Simulation summary

We ran DFT-PBEsol on LiRu2B2 (space group P4/mbm, tetragonal) and found that its DOS within ~0.2 eV of EF is 0.426 states/eV per atom, its shear modulus (VRH average) is 138.7 GPa, its Hill Young's modulus EH is 351.9 GPa, its elastic constant C11 is 361.2 GPa, its elastic constant C12 is 197.6 GPa and its elastic constant C13 is 152.2 GPa.
We ran vdW-DF-cx on TiMoS2Te2 (space group P3m1) (+4.5% shear strain between [11-20] and [0001]) and found that its DOS within ~0.2 eV of EF is 0.424 states/eV per atom, its E_strain is 1.168 meV atom⁻¹ and its τ_shear is 0.383 GPa.